Simulation summary

one-shot HSE06 on r2SCAN+rVV10 orbitals and geometries run on free-standing (110) film of 3 cation layers cut from zinc blende (F-43m) ZnO, indices defined for lattice constants 4.5, 4.5, 4.5 Å, nothing adsorbed (remark: not checked against measurements) finished: γ_surf (mean of both faces) = 1.07 J m-2, ΔE vs. bulk WZ (P63mc) = 670.8 meV per cation, energy of the crystal that it was cut from relative to the bulk wurtzite (P63mc) phase = 22.6 meV per cation